Within rev-vdW-DF2, cyclic surface species [C(C(CH$_{3}$)$_{2}$)CHCHC(CH$_{3}$)CHCH] on Ru(0001) is found to have a d$_{min}$(C–Ru), adsorbate C to surface Ru of 2.14 Å and a r$_{max}$(C–C), adsorbate-internal bonds of 1.52 Å.